PBEsol gives C15 Co2Yb a spin polarisation near the Fermi level of -59.97 % and a largest on-site spin moment of 1.367 Bohr magnetons.
r2SCAN predicts that the CrFrK2O4 (1 0 0) surface [I-42m, no. 121] (12.7 Å thin film) has an electron affinity of 2.7 eV.
r2SCAN gives the As2Ba3BiNa3 (10-10) surface [P-62m, no. 189] (14.2 Å thin film) a VBM depth below vacuum of 2.2 eV.
HSE06 gives O substituting for N in YWN3 [R3c] (1 in 24) (remark: doubtful: the cell isn't fully relaxed) a calculated largest spacing between adjacent energy levels near the Fermi level of 0.921 eV and a calculated HOMO-LUMO energy gap ΔE_HL of 0.000 eV.
rev-vdW-DF2 gives Mo2Si10TaW2 [I4/mmm, no. 139] a formation energy of -0.4 eV per atom.
r2SCAN-L gives BiBr6CsLi2 [R-3, no. 148] a calculated direct band gap of 3.679 eV.
LDA predicts that a 2D sheet of Hf3S8Sn [P2/m, no. 10] (2-layer) has an electron affinity of 6.1 eV.
PBEsol predicts that a P substitutional on O (site 2 of 2) in strontium zirconium oxide [Pnma, no. 62] (1-in-24 replacement) has a total magnetic moment per cell of 1 Bohr magnetons and a largest on-site spin moment of 0.442 Bohr magnetons.
LDA gives the (100) surface of Tl2CdGeS4 [I-42m] (7.7 Å film) a VBM depth below vacuum of 6.2 eV.
r2SCAN predicts that a Sn substitutional on Ga (site 1 of 2) in B3Ga2N5 [Cm, no. 8] (1-in-6 replacement) has a unit-cell parameter a of 9.210 Å, a length of lattice vector b of 2.805 Å, a c-axis length of 7.104 Å, an avg. dopant–NN distance (4 neighbors) of 2.050 Å and a per-atom volume change ΔV/V_0 of 3.118 %.
optPBE-vdW predicts that a Cd substitutional on Zn in MnO6Ti2Zn [R3, no. 146] (1-in-4 replacement) (remark: doubtful: it includes the strain energy of another functional's geometry) has a substitution energy of 0.8 eV.
GW (G0W0@r2SCAN) gives a neutral Sc-on-Ga antisite (site 2 of 2) in Sc3Ga3Al2N8 [P-4] (32-atom cell) a calculated largest spacing between adjacent energy levels near the Fermi level of 4.240 eV and a calculated HOMO-LUMO energy gap ΔE_HL of 4.240 eV.
r2SCAN gives the (100) surface of VMo5 [Cmmm] (6.6 Å film) (remark: doubtful) a DOS near E_F (about ±0.2 eV) of 1.009 states/eV per atom.
PBEsol gives In6Ti5 [Immm, no. 71] a DOS near E_F (about ±0.4 eV) of 0.866 states/eV per atom.
PET-MAD-S 1.6 (machine-learned potential) gives Hf3Ti3Si4 [Amm2] a formation energy of -0.8 eV per atom.
BEEF-vdW gives Ge substituting for Si (site 1 of 2) in MgRh2Zn3Si2 [P3m1] (1 in 8) a DOS near E_F (about ±0.4 eV) of 0.225 states/eV per atom.